With PBEsol ΔSCF on r²SCAN+rVV10 geometries, we obtain for an O atom (in C5HF6O2; bonded to C, and to 2 Y of the surface) of reacted hexafluoroacetylacetone (enol) (split into C5HF6O2 (on Y) and H (on O)) on bare bixbyite Y2O3(111) (coverage 0.52 per nm²) (remark: its lab check passed, but had no case like this; other products may be lower; less sure, as electrons probably drifted into a level that the hole pulls down) an O 1s core-level binding energy (CLBE, from the surface's pre-adsorption vacuum level, aligned to one measured peak) of 537.38 eV and an O 1s BE shift from the substrate signal of 3.34 eV.

With PBEsol on HSE06 geometries, we obtain for an N dangling bond (backed by three Ga) with added H (charge +1; spin moment 1 μB; 0.4 Å into the Al0.25Ga0.75N from the interface at the N face (000-1) of Al0.25Ga0.75N; nearest its centre are H at 0.5 Å, N at 0.5 Å and Ga at 2.1 Å) in a stack of SiO2/Al0.25Ga0.75N (polar faces) (remark: atoms' shifts narrowly missed their lab check; one small model of the interface; its carriers may lie in a trap of the stack's own) an average initial-state N 1s BE shift due to the defect for 3 atoms 3.5 Å from its center of 0.38 eV and a Ga 2p ΔBE due to the defect (initial state, single atom, r = 3.6 Å from the defect centre) of 0.33 eV.

Calculations on diffusion of the interstitial N along the coincidence interface of RuAl(110) with Ti(0001) (commensurate 10:18 supercell, rotated 5.3°, with Ti strained -2.2%/-4.2%) with DFT (PBEsol) (remark: the same calculation in r2SCAN missed its lab check; an idealized interface; the defect probably lies lower away from the interface) yield a point-defect segregation energy from bulk RuAl (negative if exothermic) of -2.47 eV.

With ωB97M-V//ωB97X-D3(BJ), we obtain for the gas-phase dissociative ionization e⁻ + CoCp(CO)(NCMe) → Co(CO)(NCMe) + Cp⁺ + 2 e⁻ (NCMe: acetonitrile) (remark: not checked against measurements; a ground state's spin is unsure) a minimum energy thermochemically required for the reaction at 0 K of 11.02 eV.

With rev-vdW-DF2, we obtain for an ordered monolayer of the phosphonic acid C12H27O3P (R-PO(OH)2 → RPO3H* + ½ H2, R = dodecyl) on clean Ru(0001) (4.54 × 10¹⁴ molecules/cm², 2 per cell) a gauche defect count of the molecular tails of 0 per cell, an average number of molecule–surface bonds of 3 per molecule and an average length of the bonds between the molecule's oxygen and surface ruthenium of 2.23 Å.

Calculations on tellurium-doped GaSb (F-43m) with a dopant concentration of 2.7×10²⁰ atoms/cm³ (1.56% of the antimony replaced) (without spin-orbit coupling, r2SCAN+rVV10 cell size and shape kept as before doping, periodically spaced neutral dopants) with LAK on r²SCAN geometries (remark: the same calculation in HSE06 missed its lab check) yield a BM shift (undoped host, RBA, same electron density n) of 0.387 eV, an optical mass for the same number of electrons added to the frozen bands of the undoped host of 0.162 mₑ and an unscreened ħω_p (undoped host, rigid bands, same electron concentration) of 1.53 eV.

Calculations on thermal ALD of CuAl on Al/Cu-terminated η2-CuAl(001) (axes b < c < a) from Cu(hfac)(cod), then Al(CH3)3 (doses: 10 Pa for 2 s then 100 Pa for 10 s, with 5 s purges, cod: 1,5-cyclooctadiene, hfac: hexafluoroacetylacetonate) with a mean-field microkinetic model on RPBE//rev-vdW-DF2 (worse than guessing on published processes) (remark: this model missed its lab check; the precursor already loosens a ligand as it lands; the model has no sink for the precursor's carbon, so any that stays limits growth; saturation is unsure, as dense layers rebuild the surface; the cycles deposit an excess of the co-reactant's metal, with solid Al2O3 favoured; the co-reactant alone keeps depositing its own metal) yield a net Al growth per cycle at 400 °C of 18 atoms/nm² and a net Cu growth per cycle at 400 °C of 0.00 atoms/nm².

With B3LYP-D4/C-PCM with no outer waters, we obtain for [Ce(NO3)(H2O)8]³⁺(aq) (tricapped trigonal prismatic, singlet, ligand bound by 1 O; ligand, in any protonation state: nitrate) a distance from the most positive H to its bonded O atom of 0.972 Å, an E_ZPE of 558.7 kJ/mol and a coordination number of Ce of 9.